First-principles data

Formula	Symmetry	Functional	Length of lattice vector a [Å]	c-axis lattice parameter [Å]
TiTa2Nb5	I4/mmm	r2SCAN	4.666	13.16